Relaxed structures from a DFT study of the reaction O-H* + Ti(NEtMe)4 → O-Ti(NEtMe)3* + HNEtMe (first ligand exchange) on α-cristobalite SiO2(101) with 4.9 single silanols per nm²

They can include metastable forms, forms that only their symmetry keeps from distorting, and reference structures, such as a clean host or a free molecule. Many lattices were held, and may come from another functional. Learned potentials proposed many of the starting structures, and made any amorphous part.

A slab (12 C, 48 H, 4 N, 64 O, 32 Si and 1 Ti atoms), relaxed in r2SCAN+rVV10 with the first 40 atoms held:
161
Lattice="12.8567 0 0 -2.0524 12.6918 0 0 0 27.5" pbc="T T F"
H 7.08 2.814 6
H 3.353 5.987 6
H -0.375 9.16 6
H 8.755 12.333 6
H 1.73 0.184 6.474
H 10.859 3.357 6.474
H 7.132 6.53 6.474
H 3.405 9.703 6.474
O 5.86 1.102 7.332
O 2.133 4.275 7.332
O 11.262 7.448 7.332
O 7.535 10.621 7.332
Si 6.589 2.542 7.355
Si 2.862 5.715 7.355
Si -0.866 8.888 7.355
Si 8.264 12.061 7.355
Si 2.254 0.294 7.843
O 9.266 0.518 7.774
Si 11.383 3.467 7.843
O 5.539 3.691 7.774
Si 7.656 6.64 7.843
O 1.812 6.864 7.774
Si 3.929 9.813 7.843
O 10.942 10.037 7.774
O 0 2.816 7.898
O 9.129 5.989 7.898
O 5.402 9.162 7.898
O 1.675 12.335 7.898
Si 5.232 0.017 8.345
O 2.383 1.84 8.29
Si 1.505 3.19 8.345
O 11.512 5.013 8.29
Si 10.634 6.363 8.345
O 7.785 8.186 8.29
Si 6.907 9.536 8.345
O 4.058 11.358 8.29
O 7.806 2.577 8.414
O 4.078 5.75 8.414
O 0.351 8.923 8.414
O 9.48 12.096 8.414
Si 5.379 4.892 8.848
Si 9.107 1.72 8.856
O 10.408 2.677 8.865
O 6.68 5.849 8.866
Si 1.65 8.064 8.853
O 2.953 9.02 8.867
Si 10.783 11.238 8.856
O -0.775 12.198 8.866
O 5.229 0.676 9.815
O 1.52 3.85 9.814
O 10.665 7.011 9.82
O 6.892 10.169 9.832
O 5.194 4.293 10.338
O 1.447 7.468 10.341
O 8.937 1.161 10.365
O 10.615 10.664 10.36
O 0.03 2.211 11.224
Si 0.82 3.627 11.242
O 9.138 5.403 11.226
Si 9.958 6.802 11.246
Si 4.564 0.46 11.265
O 5.4 8.604 11.331
Si 6.222 10.001 11.293
O 1.724 11.735 11.272
O 8.966 8.037 11.545
O 3.542 1.676 11.589
O -0.2 4.839 11.557
O 5.256 11.253 11.608
Si 9.38 1.414 11.904
Si 5.643 4.562 11.869
Si 1.911 7.701 11.877
Si 11.068 10.904 11.901
O 3.37 7.072 12.145
O 10.846 0.814 12.219
O 9.502 2.992 12.244
O 7.107 3.954 12.178
O 5.77 6.137 12.175
O 2.038 9.273 12.203
O -0.32 10.316 12.208
O -1.693 12.48 12.24
O 5.733 0.517 12.374
Si 12.407 1.173 12.381
O 1.97 3.659 12.379
Si 8.653 4.358 12.372
O 11.097 6.803 12.398
Si 4.908 7.487 12.403
O 7.412 9.997 12.395
Si 1.245 10.664 12.401
Si 3.302 2.808 12.723
Si -0.428 5.942 12.725
Si 8.732 9.127 12.725
O 4.569 3.808 12.82
O 0.837 6.941 12.828
O 9.998 10.132 12.843
Si 4.994 12.342 12.794
O 8.316 0.672 12.867
O -0.146 1.862 13.832
O 8.906 5.053 13.833
O 5.094 8.019 13.923
O 1.551 11.28 13.875
H 0.786 1.844 14.108
H 9.833 5.053 14.121
O -0.781 5.183 14.129
O 8.424 8.35 14.125
H 2.486 11.26 14.145
O 2.923 2.12 14.154
H 8.702 7.428 14.192
H 5.996 8.224 14.202
O 4.657 11.636 14.185
H -0.401 4.305 14.261
H 6.275 2.58 14.434
H 3.452 1.371 14.453
H 9.219 1.511 15.027
H 7.643 12 14.954
H 7.205 10.31 15.09
H 5.246 11.715 15.062
H 5.038 0.596 15.224
H 5.762 4.851 15.327
H 7.579 3.215 15.436
H 10.917 1.468 15.537
C 6.55 2.846 15.468
H 10.017 3.003 15.506
C 9.941 1.931 15.74
C 7.375 11.222 15.678
H 4.587 3.687 15.929
C 5.642 3.968 15.961
H 5.197 9.689 16.146
H 9.426 10.675 16.075
C 5.269 0.925 16.252
N 6.52 1.651 16.296
N 6.105 11.595 16.321
H 4.429 1.515 16.644
C 8.541 10.997 16.63
H 5.325 0.012 16.861
C 5.452 10.43 16.919
H 5.901 4.244 16.988
N 9.507 1.692 17.104
Ti 7.904 0.708 17.182
H 8.784 11.922 17.164
H 10.623 4.246 17.29
H 8.316 10.22 17.367
H 4.521 10.724 17.411
H 6.079 9.933 17.671
H 11.422 1.936 17.912
C 10.383 2.241 18.118
C 10.307 3.762 18.218
H 9.282 4.075 18.434
N 7.387 0.532 18.997
H 10.958 4.128 19.017
H 5.73 1.795 19.065
H 10.108 1.804 19.084
H 7.07 12.089 19.17
C 6.28 1.117 19.72
H 5.119 10.604 19.84
C 6.258 12.453 19.817
H 5.576 0.362 20.097
C 5.63 11.266 20.543
H 8.786 0.422 20.563
H 6.636 1.695 20.587
H 6.401 10.689 21.061
H 4.905 11.595 21.29

A slab (9 C, 39 H, 3 N, 64 O, 32 Si and 1 Ti atoms), relaxed in r2SCAN+rVV10 with the first 40 atoms held:
148
Lattice="12.8567 0 0 -2.0524 12.6918 0 0 0 27.5" pbc="T T F"
H 7.08 2.814 6
H 3.353 5.987 6
H -0.375 9.16 6
H 8.755 12.333 6
H 1.73 0.184 6.474
H 10.859 3.357 6.474
H 7.132 6.53 6.474
H 3.405 9.703 6.474
O 5.86 1.102 7.332
O 2.133 4.275 7.332
O 11.262 7.448 7.332
O 7.535 10.621 7.332
Si 6.589 2.542 7.355
Si 2.862 5.715 7.355
Si -0.866 8.888 7.355
Si 8.264 12.061 7.355
Si 2.254 0.295 7.843
O 9.267 0.518 7.773
Si 11.383 3.467 7.843
O 5.539 3.691 7.773
Si 7.656 6.64 7.843
O 1.812 6.864 7.773
Si 3.929 9.813 7.843
O 10.941 10.037 7.773
O 0 2.816 7.898
O 9.129 5.989 7.898
O 5.402 9.162 7.898
O 1.675 12.335 7.898
Si 5.232 0.017 8.345
O 2.383 1.84 8.29
Si 1.505 3.19 8.345
O 11.512 5.013 8.29
Si 10.634 6.363 8.345
O 7.785 8.186 8.29
Si 6.907 9.536 8.345
O 4.058 11.358 8.29
O 7.806 2.577 8.414
O 4.078 5.75 8.414
O 0.351 8.923 8.414
O 9.481 12.096 8.414
Si 9.108 1.721 8.852
O 10.408 2.679 8.865
Si 5.377 4.891 8.857
O 6.681 5.847 8.866
Si 1.65 8.065 8.854
O 2.955 9.018 8.866
Si 10.777 11.238 8.851
O -0.774 12.19 8.867
O 5.238 0.65 9.835
O 1.527 3.85 9.812
O 10.664 7.003 9.824
O 6.935 10.17 9.824
O 10.542 10.667 10.344
O 8.939 1.153 10.355
O 5.187 4.321 10.36
O 1.453 7.483 10.351
O 0.1 2.15 11.21
Si 0.86 3.583 11.249
O 9.177 5.35 11.225
O 5.467 8.511 11.244
O 1.735 11.674 11.234
Si 4.587 0.389 11.293
Si 9.98 6.758 11.257
Si 6.256 9.929 11.261
O -0.178 4.775 11.591
O 8.967 7.97 11.586
O 5.244 11.144 11.576
O 3.585 1.603 11.668
Si 9.407 1.379 11.89
Si 5.65 4.528 11.9
Si 1.915 7.699 11.889
Si 11.051 10.856 11.869
O -0.344 10.21 12.047
O 3.388 7.088 12.143
O 10.88 0.778 12.163
O 7.126 3.925 12.156
O 9.516 2.948 12.264
O 5.765 6.096 12.278
O 2.026 9.258 12.277
O -1.676 12.42 12.264
O 5.761 0.384 12.409
Si 12.438 1.13 12.368
O 2.023 3.618 12.365
Si 8.671 4.317 12.375
O 11.131 6.762 12.397
Si 4.933 7.475 12.378
O 7.415 9.949 12.389
Si 1.186 10.644 12.37
Si -0.402 5.896 12.74
Si 8.733 9.083 12.739
Si 5.061 12.252 12.749
O 8.346 0.604 12.827
Si 3.325 2.748 12.787
O 0.865 6.9 12.836
O 10.005 10.08 12.841
O 4.607 3.741 12.857
O -0.152 1.842 13.815
O 8.906 5.019 13.833
O 5.132 8.169 13.844
O 1.381 11.324 13.798
H 0.785 1.904 14.074
H 6.049 8.259 14.144
O 2.873 2.129 14.212
H 9.819 4.988 14.156
O -0.741 5.167 14.16
O 8.386 8.346 14.153
H 4.625 10.622 14.216
O 4.974 11.522 14.195
H -0.407 4.268 14.277
H 8.697 7.438 14.262
H 5.728 1.875 14.571
H 3.379 1.475 14.762
H 1.523 8.756 15.039
H 10.843 11.298 15.01
H -0.848 12.616 15.083
H 3.189 8.297 15.389
H -0.868 8.423 15.362
C 5.878 1.938 15.651
H 10.425 9.197 15.652
Ti 1.406 11.391 15.666
C -1.328 11.831 15.681
H 6.953 2.044 15.827
C 2.277 8.713 15.833
H 3.806 12.511 15.909
H 5.387 2.846 16.011
C 11.313 8.791 16.14
N 3.902 0.491 16.268
N -0.322 10.962 16.263
C 5.356 0.689 16.353
N 2.485 10.035 16.405
H -1.926 12.332 16.457
H 1.908 8.009 16.596
H 5.244 10.492 16.554
H 10.998 7.939 16.75
H 4.931 8.763 16.785
H 3.284 2.406 16.951
C -0.845 9.833 17.011
H 2.086 1.118 17.117
C 3.153 1.34 17.182
C 4.826 9.751 17.24
H 5.65 0.712 17.415
H -0.01 9.37 17.546
C 3.368 10.066 17.557
H -1.549 10.201 17.776
H 3.301 11.059 18.017
H 3.473 1.181 18.223
H 5.422 9.76 18.157
H 2.994 9.348 18.307

A slab (9 C, 39 H, 3 N, 64 O, 32 Si and 1 Ti atoms), relaxed in r2SCAN+rVV10 with the first 40 atoms held:
148
Lattice="12.8567 0 0 -2.0524 12.6918 0 0 0 27.5" pbc="T T F"
H 7.08 2.814 6
H 3.353 5.987 6
H -0.375 9.16 6
H 8.755 12.333 6
H 1.73 0.184 6.474
H 10.859 3.357 6.474
H 7.132 6.53 6.474
H 3.405 9.703 6.474
O 5.86 1.102 7.332
O 2.133 4.275 7.332
O 11.262 7.448 7.332
O 7.535 10.621 7.332
Si 6.589 2.542 7.355
Si 2.862 5.715 7.355
Si -0.866 8.888 7.355
Si 8.264 12.061 7.355
Si 2.254 0.295 7.843
O 9.267 0.518 7.773
Si 11.383 3.467 7.843
O 5.539 3.691 7.773
Si 7.656 6.64 7.843
O 1.812 6.864 7.773
Si 3.929 9.813 7.843
O 10.941 10.037 7.773
O 0 2.816 7.898
O 9.129 5.989 7.898
O 5.402 9.162 7.898
O 1.675 12.335 7.898
Si 5.232 0.017 8.345
O 2.383 1.84 8.29
Si 1.505 3.19 8.345
O 11.512 5.013 8.29
Si 10.634 6.363 8.345
O 7.785 8.186 8.29
Si 6.907 9.536 8.345
O 4.058 11.358 8.29
O 7.806 2.577 8.414
O 4.078 5.75 8.414
O 0.351 8.923 8.414
O 9.481 12.096 8.414
Si 9.108 1.721 8.852
O 10.408 2.679 8.865
Si 5.377 4.89 8.856
O 6.68 5.847 8.866
Si 1.651 8.065 8.855
O 2.954 9.02 8.866
Si 10.777 11.239 8.851
O -0.774 12.19 8.867
O 5.232 0.638 9.841
O 1.522 3.86 9.806
O 10.667 7.002 9.824
O 6.932 10.182 9.82
O 10.541 10.669 10.344
O 8.94 1.152 10.356
O 5.186 4.306 10.353
O 1.466 7.485 10.354
O 0.106 2.152 11.204
Si 0.858 3.591 11.243
O 9.175 5.352 11.225
O 5.457 8.517 11.214
Si 4.589 0.401 11.307
Si 9.981 6.758 11.256
Si 6.248 9.934 11.254
O 1.729 11.687 11.279
O -0.189 4.775 11.587
O 8.968 7.973 11.575
O 5.239 11.144 11.592
O 3.59 1.619 11.671
Si 9.408 1.38 11.891
Si 5.649 4.522 11.891
Si 1.919 7.7 11.896
Si 11.044 10.861 11.87
O -0.353 10.211 12.054
O 10.883 0.785 12.163
O 7.125 3.92 12.152
O 5.774 6.095 12.239
O 3.397 7.104 12.166
O 9.516 2.949 12.263
O 2.019 9.259 12.287
O -1.677 12.423 12.267
O 5.766 0.4 12.421
Si 12.442 1.138 12.365
O 2.026 3.641 12.352
Si 8.669 4.316 12.372
O 11.129 6.765 12.399
Si 4.952 7.476 12.357
O 7.406 9.943 12.383
Si 1.174 10.64 12.393
Si -0.403 5.896 12.739
Si 8.728 9.083 12.73
O 8.35 0.603 12.829
Si 3.318 2.763 12.792
O 0.867 6.894 12.833
O 9.994 10.086 12.838
Si 5.058 12.256 12.763
O 4.604 3.755 12.86
O -0.141 1.858 13.807
O 8.902 5.021 13.83
O 5.216 8.163 13.814
O 1.355 11.284 13.844
H 0.8 1.934 14.054
H 6.142 8.187 14.101
O 8.378 8.337 14.14
O 2.845 2.15 14.206
H 9.814 4.985 14.155
O -0.741 5.166 14.159
H 4.827 10.57 14.21
O 4.935 11.529 14.209
H -0.408 4.266 14.273
H 8.707 7.435 14.252
H 5.707 1.995 14.647
H 3.33 1.509 14.818
H 2.96 9.171 14.769
H 10.738 11.295 15.032
H -0.975 12.633 15.071
H -0.664 8.461 15.362
H 10.551 9.108 15.485
C 5.802 2.04 15.735
H 3.106 6.907 15.72
Ti 1.295 11.457 15.686
C -1.443 11.856 15.689
C 3.074 9.059 15.851
H 3.704 12.607 15.945
H 6.866 2.143 15.968
H 1.496 7.583 16.018
H 5.293 2.943 16.082
C 11.41 8.765 16.064
H 4.153 9.123 16.065
N 3.791 0.603 16.229
C 2.557 7.684 16.261
N -0.424 11.018 16.296
C 5.245 0.779 16.387
H 10.808 12.371 16.449
N 2.394 10.169 16.495
H 11.099 7.885 16.636
H 1.955 1.239 17.036
H 3.203 2.488 17.013
C -0.925 9.853 17.001
C 3.026 1.415 17.166
H 2.686 7.502 17.331
H 5.491 0.777 17.461
H -0.109 9.449 17.609
H 11.131 10.159 17.693
C 2.709 10.362 17.895
H 3.788 10.515 18.047
H 3.288 1.18 18.209
H 2.188 11.245 18.286
H 2.398 9.506 18.51

A slab (9 C, 39 H, 3 N, 64 O, 32 Si and 1 Ti atoms), relaxed in r2SCAN+rVV10 with the first 40 atoms held:
148
Lattice="12.8567 0 0 -2.0524 12.6918 0 0 0 27.5" pbc="T T F"
H 7.08 2.814 6
H 3.353 5.987 6
H -0.375 9.16 6
H 8.755 12.333 6
H 1.73 0.184 6.474
H 10.859 3.357 6.474
H 7.132 6.53 6.474
H 3.405 9.703 6.474
O 5.86 1.102 7.332
O 2.133 4.275 7.332
O 11.262 7.448 7.332
O 7.535 10.621 7.332
Si 6.589 2.542 7.355
Si 2.862 5.715 7.355
Si -0.866 8.888 7.355
Si 8.264 12.061 7.355
Si 2.254 0.295 7.843
O 9.267 0.518 7.773
Si 11.383 3.467 7.843
O 5.539 3.691 7.773
Si 7.656 6.64 7.843
O 1.812 6.864 7.773
Si 3.929 9.813 7.843
O 10.941 10.037 7.773
O 0 2.816 7.898
O 9.129 5.989 7.898
O 5.402 9.162 7.898
O 1.675 12.335 7.898
Si 5.232 0.017 8.345
O 2.383 1.84 8.29
Si 1.505 3.19 8.345
O 11.512 5.013 8.29
Si 10.634 6.363 8.345
O 7.785 8.186 8.29
Si 6.907 9.536 8.345
O 4.058 11.358 8.29
O 7.806 2.577 8.414
O 4.078 5.75 8.414
O 0.351 8.923 8.414
O 9.481 12.096 8.414
Si 9.107 1.72 8.852
O 10.408 2.678 8.864
Si 5.377 4.891 8.857
O 6.681 5.846 8.866
Si 1.651 8.065 8.854
O 2.955 9.018 8.866
Si 10.777 11.238 8.851
O -0.775 12.19 8.866
O 5.24 0.647 9.836
O 1.529 3.849 9.813
O 10.665 7.001 9.826
O 6.942 10.173 9.822
O 10.537 10.668 10.343
O 8.932 1.154 10.355
O 5.185 4.325 10.361
O 1.457 7.487 10.353
O 0.096 2.151 11.204
Si 0.861 3.581 11.249
O 9.18 5.346 11.228
O 5.469 8.508 11.226
O 1.728 11.68 11.239
Si 4.59 0.39 11.295
Si 9.983 6.754 11.26
Si 6.257 9.926 11.254
O -0.174 4.776 11.592
O 8.97 7.967 11.589
O 5.243 11.138 11.568
O 3.594 1.609 11.667
Si 9.399 1.375 11.891
Si 5.646 4.532 11.902
Si 1.915 7.71 11.892
Si 11.045 10.859 11.868
O -0.351 10.211 12.045
O 10.875 0.777 12.155
O 7.121 3.928 12.155
O 3.389 7.105 12.154
O 9.507 2.942 12.271
O 5.763 6.1 12.281
O 2.02 9.269 12.278
O -1.68 12.423 12.261
O 5.762 0.377 12.414
Si 12.431 1.132 12.361
O 2.02 3.611 12.37
Si 8.667 4.315 12.376
O 11.133 6.757 12.4
Si 4.938 7.483 12.371
O 7.411 9.941 12.387
Si 1.176 10.653 12.376
Si -0.395 5.896 12.742
Si 8.732 9.081 12.74
Si 5.059 12.238 12.749
O 8.343 0.592 12.828
Si 3.328 2.748 12.79
O 0.867 6.906 12.837
O 9.999 10.084 12.841
O 4.602 3.75 12.859
O -0.166 1.853 13.806
O 8.899 5.019 13.834
O 5.158 8.195 13.828
O 1.35 11.338 13.804
H 0.767 1.906 14.077
H 6.077 8.239 14.134
O 2.884 2.122 14.215
H 9.809 4.982 14.164
O -0.72 5.166 14.165
O 8.386 8.344 14.154
H 4.741 10.545 14.164
O 4.959 11.486 14.184
H -0.411 4.256 14.265
H 8.7 7.437 14.265
H 5.749 1.89 14.568
H 3.394 1.464 14.754
H 3.003 8.464 15.008
H 1.296 8.891 15.006
H 10.816 11.388 15.02
H -0.802 12.637 14.983
C 5.896 1.946 15.65
C -1.322 11.934 15.644
H -0.928 8.414 15.687
C 2.161 8.728 15.666
H 10.4 9.303 15.722
Ti 1.383 11.38 15.677
H 6.969 2.069 15.828
H 3.851 12.515 15.879
H 5.39 2.842 16.016
H 1.566 6.686 15.988
N 3.945 0.466 16.269
C 5.397 0.68 16.339
C 11.213 8.92 16.342
N -0.364 11.059 16.295
N 2.455 9.987 16.355
H -1.888 12.529 16.377
C 1.857 7.553 16.587
H 4.5 9.572 16.668
H 3.337 2.388 16.946
H 10.789 8.175 17.023
H 2.135 1.106 17.124
C -0.959 10.033 17.132
C 3.203 1.324 17.183
H 2.732 7.272 17.179
C 3.617 9.944 17.211
H 1.038 7.785 17.272
H 5.7 0.696 17.399
H 3.848 10.942 17.589
H -0.171 9.614 17.764
H -1.693 10.504 17.807
H 3.459 9.289 18.078
H 3.526 1.169 18.222

A slab (9 C, 39 H, 3 N, 64 O, 32 Si and 1 Ti atoms), relaxed in r2SCAN+rVV10 with the first 40 atoms held:
148
Lattice="12.8567 0 0 -2.0524 12.6918 0 0 0 27.5" pbc="T T F"
H 7.08 2.814 6
H 3.353 5.987 6
H -0.375 9.16 6
H 8.755 12.333 6
H 1.73 0.184 6.474
H 10.859 3.357 6.474
H 7.132 6.53 6.474
H 3.405 9.703 6.474
O 5.86 1.102 7.332
O 2.133 4.275 7.332
O 11.262 7.448 7.332
O 7.535 10.621 7.332
Si 6.589 2.542 7.355
Si 2.862 5.715 7.355
Si -0.866 8.888 7.355
Si 8.264 12.061 7.355
Si 2.254 0.294 7.843
O 9.266 0.518 7.774
Si 11.383 3.467 7.843
O 5.539 3.691 7.774
Si 7.656 6.64 7.843
O 1.812 6.864 7.774
Si 3.929 9.813 7.843
O 10.942 10.037 7.774
O 0 2.816 7.898
O 9.129 5.989 7.898
O 5.402 9.162 7.898
O 1.675 12.335 7.898
Si 5.232 0.017 8.345
O 2.383 1.84 8.29
Si 1.505 3.19 8.345
O 11.512 5.013 8.29
Si 10.634 6.363 8.345
O 7.785 8.186 8.29
Si 6.907 9.536 8.345
O 4.058 11.358 8.29
O 7.806 2.577 8.414
O 4.078 5.75 8.414
O 0.351 8.923 8.414
O 9.48 12.096 8.414
Si 9.108 1.721 8.853
O 10.409 2.678 8.865
Si 5.377 4.892 8.857
O 6.681 5.847 8.866
Si 1.65 8.066 8.854
O 2.956 9.018 8.867
Si 10.777 11.239 8.85
O -0.774 12.191 8.868
O 5.235 0.641 9.838
O 1.531 3.852 9.812
O 10.664 7.005 9.824
O 6.938 10.168 9.826
O 10.542 10.663 10.34
O 8.94 1.153 10.356
O 5.186 4.322 10.36
O 1.449 7.492 10.353
O 0.104 2.149 11.206
Si 0.863 3.583 11.247
O 9.178 5.348 11.222
O 5.464 8.513 11.243
Si 4.59 0.39 11.3
Si 9.98 6.756 11.257
Si 6.259 9.927 11.264
O 1.737 11.675 11.269
O -0.177 4.772 11.588
O 8.965 7.965 11.59
O 5.251 11.146 11.577
O 3.59 1.607 11.668
Si 9.411 1.38 11.891
Si 5.65 4.53 11.9
Si 1.913 7.701 11.892
Si 11.051 10.854 11.864
O -0.345 10.204 12.046
O 3.386 7.085 12.134
O 10.885 0.78 12.163
O 7.125 3.926 12.154
O 9.517 2.948 12.267
O 5.766 6.098 12.278
O 2.025 9.256 12.297
O -1.671 12.418 12.256
O 5.77 0.389 12.411
Si 12.444 1.128 12.363
O 2.024 3.619 12.366
Si 8.671 4.317 12.373
O 11.131 6.758 12.396
Si 4.929 7.475 12.375
O 7.413 9.937 12.398
Si 1.179 10.639 12.395
Si -0.401 5.893 12.738
Si 8.737 9.078 12.746
Si 5.068 12.254 12.749
O 8.355 0.602 12.831
Si 3.328 2.751 12.789
O 0.865 6.895 12.835
O 10.002 10.082 12.834
O 4.607 3.746 12.858
O -0.139 1.835 13.811
O 8.904 5.023 13.829
O 5.113 8.167 13.843
O 1.346 11.302 13.836
H 0.798 1.889 14.071
O 2.88 2.128 14.213
H 9.817 4.99 14.154
O -0.741 5.162 14.158
H 8.687 7.417 14.246
H 6.025 8.272 14.15
O 8.419 8.341 14.166
H 4.596 10.638 14.218
O 4.977 11.525 14.195
H -0.4 4.266 14.277
H 5.775 1.877 14.556
H 3.397 1.484 14.767
H 10.968 11.058 14.975
H -0.906 12.515 15.038
H 1.432 8.805 15.148
H 3.129 8.356 15.342
C 5.922 1.957 15.635
Ti 1.406 11.424 15.704
C -1.372 11.741 15.667
H 6.996 2.062 15.813
C 2.257 8.762 15.87
H 3.843 12.535 15.931
H 11.814 0.3 15.981
H 5.434 2.874 15.977
N 3.938 0.531 16.262
C 5.393 0.722 16.354
N 2.507 10.082 16.435
N -0.311 11.019 16.363
H 5.291 10.471 16.47
H -1.432 9.245 16.593
C 10.452 12.394 16.58
H 1.965 8.049 16.656
H 4.934 8.752 16.716
H 3.387 2.464 16.949
H 2.124 1.234 17.042
H 9.868 11.642 17.117
C 3.195 1.404 17.16
C 4.877 9.743 17.172
C -0.782 9.918 17.173
H 0.122 0.355 17.318
H 5.677 0.765 17.419
C 3.441 10.101 17.546
H 0.066 9.345 17.55
H -1.36 10.269 18.038
H 3.419 11.099 17.998
H 5.507 9.735 18.066
H 3.46 1.215 18.211
H 3.081 9.4 18.319

A slab (9 C, 39 H, 3 N, 64 O, 32 Si and 1 Ti atoms), relaxed in r2SCAN+rVV10 with the first 40 atoms held:
148
Lattice="12.8567 0 0 -2.0524 12.6918 0 0 0 27.5" pbc="T T F"
H 7.08 2.814 6
H 3.353 5.987 6
H -0.375 9.16 6
H 8.755 12.333 6
H 1.73 0.184 6.474
H 10.859 3.357 6.474
H 7.132 6.53 6.474
H 3.405 9.703 6.474
O 5.86 1.102 7.332
O 2.133 4.275 7.332
O 11.262 7.448 7.332
O 7.535 10.621 7.332
Si 6.589 2.542 7.355
Si 2.862 5.715 7.355
Si -0.866 8.888 7.355
Si 8.264 12.061 7.355
Si 2.254 0.294 7.843
O 9.266 0.518 7.774
Si 11.383 3.467 7.843
O 5.539 3.691 7.774
Si 7.656 6.64 7.843
O 1.812 6.864 7.774
Si 3.929 9.813 7.843
O 10.942 10.037 7.774
O 0 2.816 7.898
O 9.129 5.989 7.898
O 5.402 9.162 7.898
O 1.675 12.335 7.898
Si 5.232 0.017 8.345
O 2.383 1.84 8.29
Si 1.505 3.19 8.345
O 11.512 5.013 8.29
Si 10.634 6.363 8.345
O 7.785 8.186 8.29
Si 6.907 9.536 8.345
O 4.058 11.358 8.29
O 7.806 2.577 8.414
O 4.078 5.75 8.414
O 0.351 8.923 8.414
O 9.48 12.096 8.414
Si 10.778 11.24 8.849
Si 9.106 1.719 8.851
O 10.408 2.677 8.866
Si 5.375 4.891 8.861
O 6.681 5.844 8.869
Si 1.649 8.069 8.856
O 2.958 9.015 8.867
O -0.773 12.192 8.866
O 5.294 0.634 9.831
O 1.537 3.843 9.818
O 10.63 6.982 9.838
O 6.957 10.159 9.827
O 8.922 1.133 10.344
O 10.553 10.672 10.341
O 5.161 4.337 10.369
O 1.426 7.548 10.372
O 0.069 2.166 11.199
O 5.502 8.475 11.242
O 1.771 11.644 11.227
Si 4.626 0.359 11.269
Si 0.863 3.578 11.252
O 9.184 5.342 11.306
Si 9.981 6.755 11.298
Si 6.284 9.899 11.263
O 3.598 1.573 11.559
O -0.144 4.786 11.606
O 5.245 11.096 11.566
O 8.982 7.973 11.651
Si 9.393 1.336 11.879
Si 5.623 4.5 11.916
Si 1.912 7.727 11.907
Si 11.067 10.882 11.861
O -0.326 10.235 12.04
O 10.875 0.747 12.128
O 7.099 3.888 12.128
O 3.386 7.099 12.083
O -1.642 12.45 12.238
Si 12.422 1.13 12.347
O 9.481 2.901 12.269
O 5.767 0.356 12.416
O 2.027 3.56 12.377
Si 8.64 4.274 12.404
O 5.712 6.053 12.359
O 11.159 6.755 12.408
Si 4.93 7.463 12.378
O 2.027 9.275 12.381
O 7.422 9.918 12.409
Si 1.191 10.665 12.389
Si 3.329 2.663 12.722
O 8.36 0.521 12.816
Si -0.375 5.899 12.763
Si 8.777 9.113 12.795
O 10.026 10.135 12.841
Si 5.052 12.184 12.756
O 4.594 3.668 12.86
O 0.883 6.913 12.857
O -0.196 1.835 13.804
O 5.18 8.13 13.845
O 1.284 11.487 13.786
O 8.776 4.889 13.902
H 5.165 9.096 13.908
H 3.161 0.907 14.077
H 0.722 1.801 14.118
O 2.952 1.857 14.091
O 4.89 11.382 14.143
H -0.443 4.224 14.238
H 9.662 5.134 14.198
O -0.668 5.162 14.185
O 8.65 8.473 14.277
H 7.913 7.867 14.414
H 1.821 11.202 14.587
H 7.243 2.123 14.807
H 2.908 9.015 14.764
H 8.185 0.823 15.523
H 1.342 9.065 15.585
C 7.418 1.579 15.749
H 5.014 2.573 15.676
C 2.418 9.265 15.706
Ti 4.287 11.721 15.885
N 2.657 10.667 16.024
N 6.187 0.889 16.147
H 5.089 9.117 16.283
C 5.098 1.797 16.448
H 4.144 1.268 16.476
H 8.931 2.928 16.479
H 2.8 8.583 16.475
H 6.807 9.344 16.634
C 7.954 2.551 16.794
H 7.293 3.412 16.908
C 5.792 9.579 16.984
H 0.927 11.316 17.045
N 5.59 11.016 17.061
C 1.995 11.131 17.248
H 5.241 2.294 17.416
H 2.414 12.119 17.506
H 8.669 0.028 17.676
H 8.061 2.069 17.77
H 7.485 11.21 17.918
H 5.641 9.086 17.956
C 6.491 11.679 17.986
H 1.615 9.278 18.329
C 2.148 10.221 18.461
H 3.203 10.003 18.649
H 1.737 10.713 19.346
C 5.995 11.643 19.427
H 5.039 12.168 19.509
H 5.85 10.617 19.775
H 6.711 12.126 20.098
